First-principles data

α-cristobalite SiO2(101) with 4.9 single silanols per nm², gain peak (mostly the antisymmetric C-H stretch of CH3 bonded to Si; the higher in wavenumber of 2 such) in the infrared difference spectrum (after less before, reacting groups only, field normal to the surface, 20 cm-1 line width) of the step O-H* + SiMe3Cl → O-SiMe2Cl* + CH4, 1.6 nm² cell | r2SCAN+rVV10 (remark: not checked against measurements; the product may have lower forms) | infrared intensity gained (per cell, as that of one line of the same height) 2.6 km/mol
clean Si(111)-2×2 with adatoms, gain peak (mostly the Si-H stretch of SiH bonded to four Si) in the infrared difference spectrum (after less before, reacting groups only, field normal to the surface, 20 cm-1 line width) of the step PH3(g) → PH2* + H* (at an adatom and the nearest rest atom (bare Si and bare Si)), 1.5 nm² cell | r2SCAN+rVV10 (remark: not checked against measurements; this method's intensities are noisy on Si and Ge, and weak ones by twofold or more; the product may have lower forms) | infrared intensity gained (per cell, as that of one line of the same height) 50 km/mol
(0001) face of beta-Si3N4 carrying 6.0 NH2 sites and 6.0 NH sites per nm², gain peak (mostly the Mo-N stretch of N bonded to Mo and Si) in the infrared difference spectrum (after less before, reacting groups only, field normal to the surface, 20 cm-1 line width) of the step N-H* + MoCl5 → N-MoCl4* + HCl, supercell cross-section 1.5 nm² | r2SCAN+rVV10 (remark: not checked against measurements; the product may have lower forms) | infrared intensity gained (per cell, as that of one line of the same height) 140 km/mol